1. Ba$_3$Ag$_2$PuO$_9$ (space group P$\bar{3}$m1, no. 164): r2SCAN Drude plasma energy ħΩ_p 1.55 eV, Fermi velocity v$_F$ (rms) 3.11 ×10⁵ m/s, ρ$_0$ × λ 67.7 ×10⁻¹⁶ Ω m², lowest Drude plasma frequency 0.48 eV, plasma frequency along the direction where it is highest 1.87 eV, resistivity × MFP along the best axis 47.2 ×10⁻¹⁶ Ω m²
2. Rb$_3$Y$_2$PuO$_6$ (space group C2/m, no. 12): r2SCAN conduction-band density-of-states effective mass 0.98 m_0, 300 K effective density of conduction-band states N$_C$ 2.4e+19 per cm³, gap to the next-higher conduction band in the same spin channel 0.06 eV, hole density-of-states effective mass 22 m_0, N$_v$ at 300 K 2.7e+21 per cm³, ΔE to next VB (same spin) 0.00 eV
3. C$_{14}$H$_{11}$N$_3$S (space group C2, no. 5): r2SCAN+rVV10 minimum H–N interatomic distance 1.02 Å, minimum C–H interatomic distance 1.08 Å, minimum C–N interatomic distance 1.31 Å, shortest C–C bond length 1.38 Å, shortest N–N bond length 1.38 Å, minimum C–S interatomic distance 1.66 Å
4. Ca2Mo3O8 (space group P-1): r2SCAN+U first-order pressure coefficient of the electronic gap 1.5 meV/GPa, calculated volume deformation potential of the band gap a$_V$ -0.18 eV, calculated derivative of the smallest direct gap with respect to ln V 0.80 eV, d ln M/d ln V 0.29, inverse volume compressibility 123 GPa
5. BaCuScTe$_2$S (space group Cmcm, no. 63): r2SCAN+rVV10 shifted to the HSE06 gap RI at 589 nm (along a) 3.43, b-axis refractive index at 589 nm 3.27, n (E ∥ c, λ = 589 nm) 3.34
6. Y$_3$ScAg$_4$ (space group P4/mmm, no. 123): r2SCAN Y 4d electron count per atom (filled states) 2.2, Y 4d-band center vs. E$_F$ (occupied states) -1.90 eV, Sc 3d electron count per atom (filled states) 1.8, Sc 3d-band center vs. E$_F$ (occupied states) -1.67 eV, Ag 4d electron count per atom (filled states) 9.7, Ag 4d-band center vs. E$_F$ (occupied states) -5.25 eV
7. La$_8$Co$_3$Pt (space group P1, no. 1): r2SCAN minimum La–Co interatomic distance 2.30 Å, minimum Co–Pt interatomic distance 2.69 Å, minimum La–Pt interatomic distance 2.81 Å
8. Cr$_{14}$MoO$_{24}$ (space group P$\bar{1}$, no. 2): r2SCAN+U maximum integrated spin magnetization within an atomic sphere 2.42 μ_B
9. CsNaHgTe$_2$ (space group I$\bar{4}$m2, no. 119): r2SCAN+rVV10 Cs 5p electron count per atom (filled states) 6.0, occupied Cs 5p band center relative to the valence band maximum -8.51 eV, Hg 5d electron count per atom (filled states) 10, occupied Hg 5d band center relative to the valence band maximum -6.61 eV, Te 5s electron count per atom (filled states) 1.9, occupied Te 5s band center relative to the valence band maximum -10.35 eV
10. NiVBr$_6$ (space group P$\bar{3}$1m, no. 162): r2SCAN+U+rVV10 shifted to the HSE06 gap direct absorption edge (α = 10 μm⁻¹) 1.80 eV, theoretical maximum power conversion efficiency of a 0.5 μm thick solar cell from direct absorption 24.6 %
11. Y5GaBi2 (space group Pnma): r2SCAN+rVV10 DOS(E$_F$) 0.43 per eV per atom
12. Mn2Ge3O8 (space group C2/m): r2SCAN+U shifted to the HSE06 gap principal refractive index at 589 nm (axis close to the bc-plane normal) 1.89, b-axis refractive index at 589 nm 1.91, principal index of refraction at λ = 589 nm with vibration direction 8° from c 1.91
13. TlNpVCl$_6$ (space group P$\bar{3}$1c, no. 163): r2SCAN+U+rVV10 atomic volume 30.1 Å³ per atom
14. SnGeOF$_2$ (space group C2/m, no. 12): r2SCAN+rVV10 Ge 4p electron count per atom (filled states) 1.2, occupied Ge 4p band center relative to the valence band maximum -3.58 eV, O 2p electron count per atom (filled states) 5.0, occupied O 2p band center relative to the valence band maximum -3.86 eV, F 2p electron count per atom (filled states) 5.6, occupied F 2p band center relative to the valence band maximum -5.01 eV
15. CsRb2AlSb2 (space group Ibam): r2SCAN+rVV10 principal EFG component V$_{zz}$ at the Cs site -15.9 ×10²¹ V/m², asymmetry parameter η of the Cs EFG tensor 0.11, modulus of the cesium nuclear quadrupole coupling e²Qq/h 1.32 MHz, Cs NQR frequency ν$_{NQR}$ (highest line) 0.282 MHz, principal EFG component V$_{zz}$ at the Rb site -5.91 ×10²¹ V/m², asymmetry parameter η of the Rb EFG tensor 0.65
16. La$_6$AsSe$_2$S$_3$ (space group C2/m, no. 12): r2SCAN+rVV10 minimum La–S interatomic distance 2.92 Å, minimum La–As interatomic distance 3.01 Å, minimum La–Se interatomic distance 3.05 Å
17. C$_{14}$H$_{14}$CuN$_4$O$_8$ (space group P$\bar{1}$, no. 2): r2SCAN+rVV10 minimum C–H interatomic distance 1.08 Å, minimum C–O interatomic distance 1.23 Å, minimum C–N interatomic distance 1.33 Å, minimum Cu–O interatomic distance 1.93 Å
18. Pb$_2$Se$_5$ (space group P1, no. 1): HSE06 calculated band gap 0.71 eV
19. Cu$_6$SnO$_8$ (space group Fm$\bar{3}$m, no. 225), recoil-free γ-ray resonance absorption by tin-119: r2SCAN isomer shift at Sn nuclei (CaSnO$_3$ or SnO$_2$ standard) 0.38 mm/s, Sn Mössbauer ΔE$_Q$ 0.00 mm/s, principal EFG component V$_{zz}$ at the Sn site 0.05 ×10²¹ V/m², asymmetry parameter η of the Sn EFG tensor 0.00
20. C$_{14}$H$_8$Se$_2$ (space group P2$_1$/c, no. 14): r2SCAN+rVV10 stiffness matrix element C$_{46}$ 0.5 GPa
21. HfRhAs (space group Pnma, no. 62): r2SCAN (remark: metallic, and in good metals electrons carry most of the heat) Pugh ratio (K/G) 2.29, compressional wave velocity 5.04 km s⁻¹, S-wave velocity V$_S$ 2.65 km s⁻¹, v$_m$ 2.96 km s⁻¹, Debye temp. 349 K, amorphous limit of the lattice thermal conductivity 0.90 W/mK
22. C3H7NO7Zn (space group P212121): r2SCAN+rVV10 modulus of the zinc nuclear quadrupole coupling e²Qq/h 4.74 MHz, Zn NQR frequency ν$_{NQR}$ (highest line) 1.26 MHz
23. ScNi2Rh (space group P4/mmm): r2SCAN Drude plasma energy ħΩ_p 4.65 eV, Fermi velocity v$_F$ (rms) 3.94 ×10⁵ m/s, ρ$_0$ × λ 9.84 ×10⁻¹⁶ Ω m², lowest Drude plasma frequency 4.59 eV, plasma frequency along the direction where it is highest 4.78 eV, resistivity × MFP along the best axis 9.39 ×10⁻¹⁶ Ω m²
24. Pd$_3$Cu$_3$B (space group Fd$\bar{3}$m, no. 227): r2SCAN absorption cross section per particle volume (C$_{abs}$/V) for a small sphere immersed in water, 400 to 700 nm 18 μm²/μm³, absorption cross section per particle volume (C$_{abs}$/V) for a small sphere immersed in water, 700 to 1350 nm 5.1 μm²/μm³